First-principles data

Q: What does HSE06-D3(BJ)//r2SCAN+rVV10 give for the ligand transfer F* + SOCl2 → Cl* + SOFCl, which hands Cl to a top Si atom (originally bonded to 3 O and 1 F) on amorphous SiO2 with 4.1 F per nm² (1.45 nm² cell) (remark: not checked against measurements; one patch of a glass that a learned potential made; the surface is metastable, as it has a lower form)?
A: The initial-state adsorption energy E_ads (negative values indicate binding) is -0.55 eV, the net reaction energy including product desorption, relative to the separated reactants is 0.45 eV, the reaction energy from the separated reactants to the adsorbed products, before desorption is 0.06 eV and the ΔE_des of the gaseous product is 0.39 eV.